- S3 V1 (space group Cmcm): MACE-MPA-0 (machine-learned potential) (remark: not the ground state; doubtful: it includes the strain energy of another functional's geometry) formation enthalpy -0.58 eV/atom